{"formula": "trigonal BiSbTe2", "sg": "P3m1, trigonal", "xc": "PBE+D3", "remark": "doubtful: it includes the strain energy of another functional's geometry", "formation enthalpy [eV per atom]": -0.12}
{"formula": "rhombohedral Li2GeMoO6", "sg": "R-3, rhombohedral", "xc": "DFT (PBEsol)", "a [angstrom]": 5.013, "length of lattice vector c [angstrom]": 13.09, "mass density [g cm⁻³]": 4.870, "average nearest-neighbor distance ⟨dNN⟩ [angstrom]": 1.907, "min. O–1NN distance [angstrom]": 1.889, "longest center-to-vertex distance in the O coordination polyhedron [angstrom]": 1.969}
{"formula": "triclinic HfCa4N4", "sg": "P-1, triclinic", "case": "(100) in-plane biaxial strain of +1%", "xc": "r2SCAN meta-GGA", "a [angstrom]": 6.086, "cell length b [angstrom]": 6.170, "length of lattice vector c [angstrom]": 9.360, "mass density [g cm⁻³]": 4.272, "average nearest-neighbor distance ⟨dNN⟩ [angstrom]": 2.230, "min. N–1NN distance [angstrom]": 2.052}
{"formula": "cubic AgSc", "sg": "Pm-3m, cubic", "case": "same cell size and shape as LaAg", "xc": "r2SCAN+rVV10", "average DOS within approximately ±0.2 eV of the Fermi level [states/eV per atom]": 1.002}
{"formula": "PbBr2", "case": "two-dimensional (2D) nanosheet, strained +1.2% along both in-plane axes", "xc": "HSE06@PBE", "theoretical bandgap [eV]": 3.49}
{"formula": "orthorhombic NbTi5", "sg": "Pmmm, orthorhombic", "case": "ε_biax = +2.4% in the (010) plane, all other strains zero", "xc": "LDA (VWN)", "theoretical bandgap [eV]": 0.00}
{"formula": "cubic Zr2Y2O7", "sg": "Fd-3m, cubic", "xc": "r2SCAN+rVV10", "conduction-band effective mass [m₀]": 0.74}
{"formula": "hexagonal WC", "sg": "P-6m2", "case": "+0.5% biaxial strain in the (0001) plane", "xc": "DFT (PBE)", "remark": "without LO-TO splitting", "highest optical phonon frequency at Γ [cm^-1]": 597}
{"formula": "trigonal ZnHgTe2", "sg": "P3m1, trigonal", "xc": "HSE06 hybrid DFT", "theoretical bandgap [eV]": 0.53}
{"formula": "Rb2NiC2O6", "sg": "Fdd2", "xc": "PBE+U", "formation enthalpy [eV per atom]": -1.89}
{"formula": "orthorhombic Ti3HfSi8", "sg": "Imm2, orthorhombic", "xc": "DFT (PBE)", "theoretical bandgap [eV]": 0.00}
{"formula": "cubic PtIr", "sg": "Pm-3m, cubic", "xc": "MACE-MPA-0 (machine-learned potential)", "mean atomic volume [Å³/atom]": 15.6}
{"formula": "tetragonal Al4NiPtRu2", "sg": "P4/mmm, tetragonal", "xc": "MACE-MPA-0 (machine-learned potential)", "G_Hill [GPa]": 96.29, "Hill-averaged Young's modulus [GPa]": 248.6, "stiffness matrix element C11 [GPa]": 319.4, "stiffness matrix element C12 [GPa]": 144.1, "stiffness matrix element C13 [GPa]": 134.7, "stiffness matrix element C33 [GPa]": 319.9}
{"formula": "CuNiAl", "sg": "Pmmm", "xc": "DFT (PBEsol)", "mass density [g cm⁻³]": 5.923, "average nearest-neighbor distance ⟨dNN⟩ [angstrom]": 2.385, "a [angstrom]": 2.643, "cell length b [angstrom]": 3.952, "length of lattice vector c [angstrom]": 4.007, "mean distance between the nickel site and the 10 closest atoms [angstrom]": 2.439}
{"formula": "GaTeCl", "case": "two-dimensional (2D) nanosheet", "xc": "PBE0@PBE", "VBM depth below vacuum [eV]": 7.52}
{"formula": "hcp Re", "sg": "P63/mmc", "xc": "DFT (PBEsol)", "average DOS within approximately ±0.2 eV of the Fermi level [states/eV per atom]": 0.785, "melting temperature [K]": 3150, "experimental value": "melting point 3431 K"}
{"formula": "orthorhombic WCu2S2Se2", "sg": "Fmm2, orthorhombic", "case": "uniaxially strained by +0.8% along [010]", "xc": "r2SCAN+rVV10", "theoretical smallest valence-to-conduction band gap at the same k-point [eV]": 1.460}
{"formula": "cubic perovskite AlYO3", "xc": "TPSS", "theoretical smallest valence-to-conduction band gap at the same k-point [eV]": 3.547}
{"formula": "orthorhombic ReWSe3Te", "sg": "Imm2, orthorhombic", "xc": "r2SCAN+rVV10", "magnetic moment [μB/atom]": 0.15}
{"formula": "rhombohedral PdFe", "sg": "R-3m, rhombohedral", "xc": "MEAM (force field)", "remark": "without LO-TO splitting", "highest optical phonon frequency at Γ [cm^-1]": 172}
{"formula": "rhombohedral NaLiSbNbS6", "sg": "R3, rhombohedral", "xc": "MACE-MPA-0 (machine-learned potential)", "stiffness matrix element C44 [GPa]": 5.30, "VRH Poisson's ratio": 0.316, "speed of sound (longitudinal, polycrystalline) [km/s]": 3.689, "speed of sound (shear waves, polycrystal) [km/s]": 1.913, "Debye temperature ΘD from the average sound velocity [K]": 219.3}
{"formula": "Li2CuBr3", "sg": "P-3m1", "xc": "GW (G0W0 from PBE)", "theoretical bandgap [eV]": 3.53}
{"formula": "monoclinic Sn4SSeTe2", "sg": "P2/m, monoclinic", "case": "(001) in-plane biaxial strain of -1.5%", "xc": "PET-OMAD-S (machine-learned potential)", "mean atomic volume [Å³/atom]": 27.6}
{"formula": "W4S5Se3", "sg": "Pm", "case": "-0.5% biaxial strain in the (001) plane", "xc": "HSE06@PBE", "theoretical smallest valence-to-conduction band gap at the same k-point [eV]": 1.580}